Crystal, Symmetry, Method, Calculated bandgap energy [eV]
Cs3CoFe3O8, P3m1, HSE, 2.65
Sc2Ge2TeF13, P-1, DD-RSH-CAM with spin-orbit coupling, 4.21
Cu2NaF6, C2/m, HSE, 0.89
MoLaN3, Ama2, r²SCAN, 2.03
Cr4AlLiS8, F-43m, HSE, 2.58
AgCr, P4/nmm, r²SCAN, 0.00
TiY2CaO6, Cmcm, r²SCAN, 2.65
GeRu2O6, Immm, r²SCAN, 1.63
MnC6S, Amm2, HSE, 0.00
YTaVFe3, R3m, GGA-PBEsol, 0.00
PbHf3O8, P-42m, r²SCAN, 2.47
MgAl2Se4, P-42m, HSE, 3.13